compound	space group	functional	remark	ΔE_mix vs. P4/mmm ScHfCu2 and P4/mmm ScHfAg2 [meV per atom]
Sc2Hf2Cu3Ag	I4mm	LAK	doubtful: it includes the strain energy of another functional's geometry	15.95